Computed values

compound	symmetry	system	functional	defect formation energy [eV]
monoclinic NiCoMn$_{2}$Ge$_{2}$	P2$_{1}$/m, No. 11	neutral vacant Co site, Co-rich	r2SCAN meta-GGA	0.8